rev-vdW-DF2 run on CoH(PF3)4* scission to Co(PF3)4* + H* on Si-terminated CoSi2 (111) precovered by 8.1 H nm⁻², 1.49 nm² cell (remark: the layer has a lower arrangement that the search missed) finished: d(Co–H) at the transition state for the bond being cleaved = 1.88 Å, magnitude of the imaginary frequency at the transition state in the rigid-slab approximation = 485 cm⁻¹, net QTAIM charge on the adsorbate in the transition state = -0.56 e, ZPE correction to the forward barrier = -0.13 eV